Calculated properties

## CdGaAlS$_{4}$ (#82)
r²SCAN shifted to the HSE06 gap results
photon energy at which the direct absorption coefficient reaches 1 μm⁻¹: 3.60 eV
computed absorption edge offset above E$_{g}$: 0.03 eV
photon energy at which the direct absorption coefficient reaches 10 μm⁻¹: 4.41 eV
direct contribution to the absorption coefficient at 589 nm: 0.00 per μm
limiting efficiency of a 0.5-micrometre-thick solar cell based on the direct absorption spectrum: 0.9 %

## FrMgAlF$_{6}$ (#74)
r²SCAN shifted to the HSE06 gap with spin–orbit coupling results
photon energy at which the direct absorption coefficient reaches 1 μm⁻¹: 9.02 eV
computed absorption edge offset above E$_{g}$: 0.05 eV
photon energy at which the direct absorption coefficient reaches 10 μm⁻¹: 9.90 eV
direct contribution to the absorption coefficient at 589 nm: 0.00 per μm
limiting efficiency of a 0.5-micrometre-thick solar cell based on the direct absorption spectrum: 0.0 %

## Tl2SmP2S7 (C2/c)
r²SCAN+rVV10 shifted to the HSE06 gap results
remark: 4f levels left out
photon energy at which the direct absorption coefficient reaches 1 μm⁻¹: 3.54 eV
computed absorption edge offset above E$_{g}$: 0.45 eV
photon energy at which the direct absorption coefficient reaches 10 μm⁻¹: 3.94 eV
direct contribution to the absorption coefficient at 589 nm: 0.00 per μm
limiting efficiency of a 0.5-micrometre-thick solar cell based on the direct absorption spectrum: 1.5 %

## Ca$_{2}$AuO$_{2}$Cl (#166)
r²SCAN shifted to the HSE06 gap with spin–orbit coupling results
photon energy at which the direct absorption coefficient reaches 1 μm⁻¹: 3.77 eV
computed absorption edge offset above E$_{g}$: 0.01 eV
photon energy at which the direct absorption coefficient reaches 10 μm⁻¹: 3.82 eV
direct contribution to the absorption coefficient at 589 nm: 0.00 per μm
limiting efficiency of a 0.5-micrometre-thick solar cell based on the direct absorption spectrum: 0.3 %

## CsBiHgBr6 (P312)
r²SCAN shifted to the HSE06 gap with spin–orbit coupling results
photon energy at which the direct absorption coefficient reaches 1 μm⁻¹: 3.45 eV
computed absorption edge offset above E$_{g}$: 0.13 eV
photon energy at which the direct absorption coefficient reaches 10 μm⁻¹: 3.54 eV
direct contribution to the absorption coefficient at 589 nm: 0.00 per μm
limiting efficiency of a 0.5-micrometre-thick solar cell based on the direct absorption spectrum: 1.4 %

## actinium tribromide (#176)
r²SCAN+rVV10 shifted to the HSE06 gap results
photon energy at which the direct absorption coefficient reaches 1 μm⁻¹: 5.70 eV
computed absorption edge offset above E$_{g}$: 0.52 eV
photon energy at which the direct absorption coefficient reaches 10 μm⁻¹: 6.14 eV
direct contribution to the absorption coefficient at 589 nm: 0.00 per μm
limiting efficiency of a 0.5-micrometre-thick solar cell based on the direct absorption spectrum: 0.0 %

## Na$_{6}$GaF$_{12}$ (#148)
r²SCAN shifted to the HSE06 gap results
photon energy at which the direct absorption coefficient reaches 1 μm⁻¹: 3.68 eV
computed absorption edge offset above E$_{g}$: 0.54 eV
photon energy at which the direct absorption coefficient reaches 10 μm⁻¹: 4.17 eV
direct contribution to the absorption coefficient at 589 nm: 0.00 per μm
limiting efficiency of a 0.5-micrometre-thick solar cell based on the direct absorption spectrum: 1.0 %

## RbHgIF$_{2}$ (#11)
r²SCAN shifted to the HSE06 gap with spin–orbit coupling results
photon energy at which the direct absorption coefficient reaches 1 μm⁻¹: 3.26 eV
computed absorption edge offset above E$_{g}$: 0.22 eV
photon energy at which the direct absorption coefficient reaches 10 μm⁻¹: 4.28 eV
direct contribution to the absorption coefficient at 589 nm: 0.00 per μm
limiting efficiency of a 0.5-micrometre-thick solar cell based on the direct absorption spectrum: 2.7 %

## double perovskite Sr$_{2}$InNbO$_{6}$ (#14)
r²SCAN shifted to the HSE06 gap results
photon energy at which the direct absorption coefficient reaches 1 μm⁻¹: 5.48 eV
computed absorption edge offset above E$_{g}$: 0.20 eV
photon energy at which the direct absorption coefficient reaches 10 μm⁻¹: 5.55 eV
direct contribution to the absorption coefficient at 589 nm: 0.00 per μm
limiting efficiency of a 0.5-micrometre-thick solar cell based on the direct absorption spectrum: 0.0 %

## C10H18Cl2O2 (P21)
r²SCAN+rVV10 shifted to the HSE06 gap results
photon energy at which the direct absorption coefficient reaches 1 μm⁻¹: 6.57 eV
computed absorption edge offset above E$_{g}$: 0.10 eV
photon energy at which the direct absorption coefficient reaches 10 μm⁻¹: 7.63 eV
direct contribution to the absorption coefficient at 589 nm: 0.00 per μm
limiting efficiency of a 0.5-micrometre-thick solar cell based on the direct absorption spectrum: 0.0 %

## (H$_{3}$O)(HF)F (#14)
r²SCAN+rVV10 shifted to the HSE06 gap results
photon energy at which the direct absorption coefficient reaches 1 μm⁻¹: 9.87 eV
computed absorption edge offset above E$_{g}$: 0.37 eV
photon energy at which the direct absorption coefficient reaches 10 μm⁻¹: 10.36 eV
direct contribution to the absorption coefficient at 589 nm: 0.00 per μm
limiting efficiency of a 0.5-micrometre-thick solar cell based on the direct absorption spectrum: 0.0 %

## LiSr2ScB4O10 (P21/c)
r²SCAN shifted to the HSE06 gap results
photon energy at which the direct absorption coefficient reaches 1 μm⁻¹: 7.02 eV
computed absorption edge offset above E$_{g}$: 0.26 eV
photon energy at which the direct absorption coefficient reaches 10 μm⁻¹: 7.28 eV
direct contribution to the absorption coefficient at 589 nm: 0.00 per μm
limiting efficiency of a 0.5-micrometre-thick solar cell based on the direct absorption spectrum: 0.0 %

## TbVO$_{2}$(SeO$_{3}$)$_{2}$ (#11)
r²SCAN shifted to the HSE06 gap results
remark: 4f levels left out
photon energy at which the direct absorption coefficient reaches 1 μm⁻¹: 2.75 eV
computed absorption edge offset above E$_{g}$: 0.00 eV
photon energy at which the direct absorption coefficient reaches 10 μm⁻¹: 3.17 eV
direct contribution to the absorption coefficient at 589 nm: 0.00 per μm
limiting efficiency of a 0.5-micrometre-thick solar cell based on the direct absorption spectrum: 7.8 %

## Rb2Cu3PdF12 (R-3m)
r²SCAN shifted to the HSE06 gap results
photon energy at which the direct absorption coefficient reaches 1 μm⁻¹: 3.16 eV
computed absorption edge offset above E$_{g}$: 0.01 eV
photon energy at which the direct absorption coefficient reaches 10 μm⁻¹: 3.19 eV
direct contribution to the absorption coefficient at 589 nm: 0.00 per μm
limiting efficiency of a 0.5-micrometre-thick solar cell based on the direct absorption spectrum: 3.0 %

## Pt(PO$_{4}$)(OH) (#2)
r²SCAN shifted to the HSE06 gap results
photon energy at which the direct absorption coefficient reaches 1 μm⁻¹: 3.49 eV
computed absorption edge offset above E$_{g}$: 0.20 eV
photon energy at which the direct absorption coefficient reaches 10 μm⁻¹: 3.77 eV
direct contribution to the absorption coefficient at 589 nm: 0.00 per μm
limiting efficiency of a 0.5-micrometre-thick solar cell based on the direct absorption spectrum: 1.4 %

## Tl2Fe(SO4)2·6H2O (P21/c)
r²SCAN+U shifted to the HSE06 gap results
photon energy at which the direct absorption coefficient reaches 1 μm⁻¹: 5.60 eV
computed absorption edge offset above E$_{g}$: 1.72 eV
photon energy at which the direct absorption coefficient reaches 10 μm⁻¹: 6.23 eV
direct contribution to the absorption coefficient at 589 nm: 0.00 per μm
limiting efficiency of a 0.5-micrometre-thick solar cell based on the direct absorption spectrum: 0.0 %

## SrCa$_{5}$S$_{6}$ (#12)
r²SCAN shifted to the HSE06 gap results
photon energy at which the direct absorption coefficient reaches 1 μm⁻¹: 4.17 eV
computed absorption edge offset above E$_{g}$: 0.75 eV
photon energy at which the direct absorption coefficient reaches 10 μm⁻¹: 4.30 eV
direct contribution to the absorption coefficient at 589 nm: 0.00 per μm
limiting efficiency of a 0.5-micrometre-thick solar cell based on the direct absorption spectrum: 0.0 %

## C$_{11}$H$_{12}$Cl$_{4}$CuN$_{2}$ (#15)
r²SCAN+rVV10 shifted to the HSE06 gap results
photon energy at which the direct absorption coefficient reaches 1 μm⁻¹: 3.16 eV
computed absorption edge offset above E$_{g}$: 0.23 eV
photon energy at which the direct absorption coefficient reaches 10 μm⁻¹: 3.19 eV
direct contribution to the absorption coefficient at 589 nm: 0.00 per μm
limiting efficiency of a 0.5-micrometre-thick solar cell based on the direct absorption spectrum: 1.4 %

## HgVTeO6 (C2/c)
r²SCAN shifted to the HSE06 gap results
photon energy at which the direct absorption coefficient reaches 1 μm⁻¹: 2.99 eV
computed absorption edge offset above E$_{g}$: 0.09 eV
photon energy at which the direct absorption coefficient reaches 10 μm⁻¹: 3.53 eV
direct contribution to the absorption coefficient at 589 nm: 0.00 per μm
limiting efficiency of a 0.5-micrometre-thick solar cell based on the direct absorption spectrum: 4.1 %

## Sr$_{3}$Fe$_{2}$(SeO$_{3}$)$_{6}$ (#167)
r²SCAN+U shifted to the HSE06 gap results
photon energy at which the direct absorption coefficient reaches 1 μm⁻¹: 3.51 eV
computed absorption edge offset above E$_{g}$: 0.01 eV
photon energy at which the direct absorption coefficient reaches 10 μm⁻¹: 3.69 eV
direct contribution to the absorption coefficient at 589 nm: 0.00 per μm
limiting efficiency of a 0.5-micrometre-thick solar cell based on the direct absorption spectrum: 1.2 %

## BaZn2H6 (C2/m)
r²SCAN shifted to the HSE06 gap results
photon energy at which the direct absorption coefficient reaches 1 μm⁻¹: 4.06 eV
computed absorption edge offset above E$_{g}$: 0.90 eV
photon energy at which the direct absorption coefficient reaches 10 μm⁻¹: 4.74 eV
direct contribution to the absorption coefficient at 589 nm: 0.00 per μm
limiting efficiency of a 0.5-micrometre-thick solar cell based on the direct absorption spectrum: 0.0 %

## C$_{14}$H$_{13}$BrClN$_{3}$O$_{3}$ (#2)
r²SCAN+rVV10 shifted to the HSE06 gap results
photon energy at which the direct absorption coefficient reaches 1 μm⁻¹: 3.13 eV
computed absorption edge offset above E$_{g}$: 0.09 eV
photon energy at which the direct absorption coefficient reaches 10 μm⁻¹: 3.38 eV
direct contribution to the absorption coefficient at 589 nm: 0.00 per μm
limiting efficiency of a 0.5-micrometre-thick solar cell based on the direct absorption spectrum: 3.3 %

## Ba2GaSbS5 (Pnma)
r²SCAN+rVV10 shifted to the HSE06 gap results
photon energy at which the direct absorption coefficient reaches 1 μm⁻¹: 3.07 eV
computed absorption edge offset above E$_{g}$: 0.02 eV
photon energy at which the direct absorption coefficient reaches 10 μm⁻¹: 3.36 eV
direct contribution to the absorption coefficient at 589 nm: 0.00 per μm
limiting efficiency of a 0.5-micrometre-thick solar cell based on the direct absorption spectrum: 3.7 %

## Li$_{2}$FeF$_{5}$ (#63)
r²SCAN+U shifted to the HSE06 gap results
photon energy at which the direct absorption coefficient reaches 1 μm⁻¹: 5.28 eV
computed absorption edge offset above E$_{g}$: 0.19 eV
photon energy at which the direct absorption coefficient reaches 10 μm⁻¹: 5.98 eV
direct contribution to the absorption coefficient at 589 nm: 0.00 per μm
limiting efficiency of a 0.5-micrometre-thick solar cell based on the direct absorption spectrum: 0.0 %